In2TeSe (space group R3m)
functional: r²SCAN+rVV10
calculated band gap: 0.49 eV

Ge5Si (space group Imm2, #44)
functional: LAK
calculated band gap: 0.79 eV

NiAg3 (space group Pm-3m, #221)
functional: AM05
calculated band gap: 0.00 eV

alpha-quartz-type GaAsO4 (space group P3121, #152)
functional: HSE06@PBE
calculated band gap: 5.05 eV

Hf2Zr2TiSe10 (space group R-3m, #166)
functional: r²SCAN+rVV10
calculated band gap: 0.00 eV

Hf3Nb3C2N4 (space group C2/m), C2/m order with 50% unlike pairs
functional: revTPSS
calculated band gap: 0.00 eV

PbCaZr2O6 (space group P4/mmm, #123)
functional: HSE06@PBE
calculated band gap: 4.32 eV

Sc2InGaO6 (space group P-6m2, #187)
functional: GGA-PBE
calculated band gap: 2.45 eV